Compound	Symmetry	Functional	Result
Sr2CaGa	Cmcm	r²SCAN	density 3.00 g/cm³; cohesive energy 2.37 eV/atom
Cs2LiTlF6	Fm-3m	r²SCAN	density 5.83 g/cm³; energy above competing phases 19 meV/atom; cohesive energy 3.71 eV/atom